Crystal	Symmetry	Method	Remark	Result
GaKP2S7	C2	r2SCAN + spin-orbit coupling	-	spin-orbit-induced spin splitting in the valence band 8 meV; conduction-band spin splitting Δc 0.00 meV
Al8MnPt2	Immm	r2SCAN	-	per-atom electron population of the occupied Mn(3d) states 5.9; Mn 3d-band center vs. EF (occupied states) -2.71 eV; per-atom electron population of the occupied Pt(5d) states 9.0; Pt 5d-band center vs. EF (occupied states) -5.17 eV; per-atom electron population of the occupied Al(3p) states 2.2; Al 3p-band center vs. EF (occupied states) -4.83 eV
Au4Ga2In	R-3m	r2SCAN	-	perceptual lightness L* 91; CIELAB a* 1; CIELAB b* (+ yellow, − blue) -1; CIELAB chroma C* 1
Ca2Hf3O8	C2/m	r2SCAN	-	Pugh's ratio B/G 2.30; longitudinal wave velocity 5.43 km s⁻¹; transverse speed of sound 2.85 km s⁻¹; Debye sound velocity vD 3.19 km s⁻¹; ΘD 393 K; lower limit of lattice thermal conductivity 1.1 W/mK
AcK3Np2S6	C2/m	r2SCAN+rVV10	-	effective mass of electrons 0.49 m_e
Mg2BiBr	Cmcm	HSE06	-	calculated minimum direct band gap 1.72 eV; calculated Eg (with SOC) 1.41 eV; calculated minimum vertical band gap in the presence of SOC 1.41 eV
Ni3PdSi4Y2	P-4m2	r2SCAN	-	4d-projected local density of states at the Fermi level per eV per yttrium atom 0.57; 3d-projected local density of states at the Fermi level per eV per nickel atom 0.48; 4d-projected local density of states at the Fermi level per eV per palladium atom 0.38; 3p-projected local density of states at the Fermi level per eV per silicon atom 0.32
MgMnO12V4	P1	r2SCAN+U	-	Curie transition temperature 43 K; MFA critical temperature Tc 102 K; θCW 50 K; magnon bandwidth W 66 meV; spin wave stiffness D 28 meV Å²; micromagnetic exchange stiffness 0.29 pJ/m
C13H19F2NO5	P-1	r2SCAN+rVV10	-	dNN(H–N) 1.01 angstrom; dNN(H–O) 1.01 angstrom; dNN(C–H) 1.08 angstrom; dNN(C–O) 1.21 angstrom; smallest carbon–carbon separation d_min 1.36 angstrom; dNN(C–F) 1.37 angstrom
H3ISr2	P-3m1	r2SCAN	-	stiffness coefficient c11 69.6 GPa; stiffness coefficient c12 23.9 GPa; stiffness coefficient c13 14.6 GPa; stiffness coefficient c33 67.5 GPa; stiffness coefficient c44 23.1 GPa; stiffness coefficient c14 9.7 GPa
In8Se	I4/mmm	r2SCAN	-	bare conduction-electron plasma energy Ep 5.85 eV; lowest of the three principal unscreened plasma energies 5.52 eV; ħω of the lowest plasmon 11.67 eV; plasmonic quality factor −ε1/ε2 at 633 nm 1.2; solar absorptance of an opaque sample 19 %; fraction of daylight transmitted by a 10-nm-thick film 16 %
Chevrel phase LuMo6S8	-	r2SCAN	-	optical reflectivity R at 450 nm 39 %; optical reflectivity R at 550 nm 47 %; optical reflectivity R at 633 nm 47 %; optical reflectivity R at 650 nm 46 %
Ba2Cu6GaPt	R-3m	r2SCAN	metallic, and in good metals electrons carry most of the heat	Pugh's ratio B/G 3.59; longitudinal wave velocity 3.64 km s⁻¹; transverse speed of sound 1.64 km s⁻¹; Debye sound velocity vD 1.85 km s⁻¹; ΘD 203 K; lower limit of lattice thermal conductivity 0.53 W/mK
CuRhSn4	I4/mcm	r2SCAN	-	average volume of rhodium atoms by Bader partitioning 19.0 Å³; average volume of copper atoms by Bader partitioning 14.5 Å³; average volume of tin atoms by Bader partitioning 22.2 Å³
Fe4Ge6Sc	Fmm2	r2SCAN	-	atomic volume 14.9 A^3/atom
Al2CuLaRh	P4/nmm	r2SCAN	-	per-atom electron population of the occupied La(5d) states 2.2; La 5d-band center vs. EF (occupied states) -2.43 eV; per-atom electron population of the occupied La(4f) states 0.2; La 4f-band center vs. EF (occupied states) -1.85 eV; per-atom electron population of the occupied Rh(4d) states 8.4; Rh 4d-band center vs. EF (occupied states) -2.75 eV
As3Ba2Cd2	C2/m	r2SCAN+rVV10	-	VB1–VB2 splitting 0.39 eV
Al3Nb12Pd	Pmmm	r2SCAN	-	stiffness coefficient c44 51.7 GPa; stiffness coefficient c55 55.2 GPa; stiffness coefficient c66 47.7 GPa
CH3NH3SnCl3	Pm	r2SCAN+rVV10	-	dNN(N–H) 1.02 angstrom; dNN(H–C) 1.09 angstrom; dNN(H–Cl) 2.27 angstrom; dNN(Sn–Cl) 2.56 angstrom
Au9LaPd3	C2/m	r2SCAN	-	mean interband ε″ (800–2500 nm) 35
Ca2CuF2O10Te4	P-1	r2SCAN	-	E_f -1.79 eV per atom
CdH4O4P2	C2/c	r2SCAN+rVV10	-	effective mass of electrons 2.00 m_e
CrNiTi2	P4/mmm	r2SCAN + spin-orbit coupling	-	spin magnetisation 0.14 T
FrGaO8Se2	C2/m	r2SCAN	-	EFG Vzz (Fr) -15.7 ×10²¹ V/m²; (Vxx − Vyy)/Vzz at the Fr site 0.73; EFG Vzz (Ga) 1.45 ×10²¹ V/m²; (Vxx − Vyy)/Vzz at the Ga site 0.35; Ga quadrupolar coupling constant CQ (absolute value) 5.98 MHz; highest Ga NQR frequency 3.05 MHz
C2H7Cl2MnNO2	C2/c	r2SCAN+U+rVV10	-	average volume of nitrogen atoms by Bader partitioning 16.1 Å³; average volume of hydrogen atoms by Bader partitioning 4.2 Å³; average volume of manganese atoms by Bader partitioning 10.7 Å³; average volume of carbon atoms by Bader partitioning 7.5 Å³; average volume of oxygen atoms by Bader partitioning 15.3 Å³; average volume of chlorine atoms by Bader partitioning 30.7 Å³
Ag3Ca2Se6U	C2/m	r2SCAN+rVV10	-	magnitude of the spin contribution to the uranium magnetic moment in the presence of SOC 1.28 Bohr magnetons
Ag3Sn4Se8	C2/m	r2SCAN+rVV10	-	Se 4p-band center vs. EF (occupied states) -3.27 eV
BiCuHf	I4/mmm	r2SCAN+rVV10	-	ε2 at 0.5 eV excluding the intraband (Drude) term 42; ε2 at 0.75 eV excluding the intraband (Drude) term 26; ε2 at 1 eV excluding the intraband (Drude) term 44; ε2 at 1.25 eV excluding the intraband (Drude) term 39; ε2 at 1.5 eV excluding the intraband (Drude) term 34; ε2 at 2 eV excluding the intraband (Drude) term 21
Ba2Pd4GaAs3	P-4m2	r2SCAN	-	dNN(Pd–As) 2.58 angstrom; dNN(Pd–Ga) 2.58 angstrom; dNN(Ba–Pd) 3.42 angstrom
ScTi2	P-62m	r2SCAN	-	average volume of scandium atoms by Bader partitioning 13.8 Å³; average volume of titanium atoms by Bader partitioning 22.5 Å³
Al2O6VZn	C2/c	r2SCAN+U	-	effective electron mass at 2° to the c direction 2.9 m_e; electron mass in a direction 2° away from the perpendicular to the b–c plane 4.7 m_e; electron effective mass along b 30 m_e
NaO4RbS	P21/m	r2SCAN	-	E_f -1.99 eV per atom